Computed values

Crystal, System, Method, Remark, Result
low-density non-crystalline InGaZnO₄ (mass density 5.24 g/cm³), "O atom (bonded to 2 Ga and 1 Zn at 1.84 to 2.04 Å), defect-free, quenched sample 4", LAK on r2SCAN geometries, such values missed their lab check; a learned potential made the glass, ¹⁷O quadrupolar coupling constant C_Q 5.73 MHz
an extra Cl atom in amorphous Ti35Si22N43, "mean over cells, at the highest saddle of the easiest endless path", r2SCAN meta-GGA, a learned potential made the glass, distance from Cl to the nearest host atom 2.39 Å; coordination number of Cl 8